| crystal | space group | method | result |
|---|---|---|---|
| CaCuLuS$_3$ | Cmcm | HSE06 | ΔE$_f$ -1.8 eV per atom |
| CrGeRu$_2$ | Fm$\bar{3}$m | r2SCAN | ρ$_{calc}$ 10.23 g/cm^3; signed distance to the hull of all other phases (positive above) -165 meV per atom; crystal binding energy relative to isolated atoms 5.29 eV per atom |
| scheelite-type CaMoO4 | I41/a | r2SCAN | net spin moment 0.0 Bohr magnetons per atom |
| BaGe$_4$Rh$_2$S$_6$ | Pbca | r2SCAN+rVV10 | ΔE$_f$ -0.9 eV per atom |
| elpasolite F$_6$InNaRb$_2$ | - | r2SCAN | net spin moment 0.0 Bohr magnetons per atom |
| BaCu$_2$O$_8$V$_2$ | I$\bar{4}$2d | r2SCAN+U | largest atomic magnetic moment 0.71 μ_B; μ_0M_s 0.00 T; energy gain of the FM state over the most stable alternative spin configuration -13 meV per magnetic atom |
| Al$_5$Ni$_2$Zr | I4/mmm | r2SCAN | cell volume per atom 14 Å³ per atom |
| Cu$_4$MgSc$_3$ | R$\bar{3}$m | r2SCAN | ρ$_{calc}$ 5.20 g/cm^3; signed distance to the hull of all other phases (positive above) 6 meV per atom; crystal binding energy relative to isolated atoms 3.90 eV per atom; DOS at the Fermi level 0.53 per eV per atom |